Simulation summary

1. Cu2CoSbO5 [P-1]: r²SCAN+U+rVV10 volume 11.2 Å³ per atom
2. LiCu$_{3}$Ga$_{4}$S$_{8}$ [P-4, tetragonal], (102) surface: r²SCAN surface energy 0.62 J/m²